Calculated properties

* α-PbSnF4 [P4/nmm]: r²SCAN+rVV10 density 7.12 g/cm³, energy above competing phases -6 meV/atom, cohesive energy 4.21 eV/atom [experiment: density 6.57 g/cm³ (tetragonal, X-ray density)]
* Pr2BiTe [I41/amd, #141]: r²SCAN+rVV10 density 7.64 g/cm³, energy above competing phases -5 meV/atom, states at Fermi level 0.43 per eV per atom
* BaPd3Sn2 [P6mm, #183]: r2SCAN density 8.51 g/cm³, energy above competing phases 42 meV/atom, cohesive energy 4.13 eV/atom, states at Fermi level 0.40 per eV per atom
* Ca3PdCu [P21/m, #11]: r²SCAN+rVV10 density 3.78 g/cm³, energy above competing phases 24 meV/atom, cohesive energy 3.37 eV/atom, states at Fermi level 0.44 per eV per atom
* wurtzite MgSe [P63mc]: r²SCAN+rVV10 density 3.29 g/cm³, cohesive energy 3.71 eV/atom [experiment: MgSe (phase not stated): density 4.21 g/cm³, cohesive energy 662 kJ/mol, or 3.43 eV per atom (heats of formation)]
* La3Ni3Cu [Cmcm, #63]: r2SCAN density 7.62 g/cm³, energy above competing phases 3 meV/atom, cohesive energy 4.48 eV/atom, states at Fermi level 0.70 per eV per atom
* Ba3IrIn [P21/c]: r2SCAN density 6.06 g/cm³, energy above competing phases 56 meV/atom, cohesive energy 3.46 eV/atom, states at Fermi level 0.81 per eV per atom
* Hf3Ge2 [P4/mbm, #127]: r²SCAN+rVV10 density 12.18 g/cm³, energy above competing phases -14 meV/atom, cohesive energy 6.43 eV/atom, states at Fermi level 0.61 per eV per atom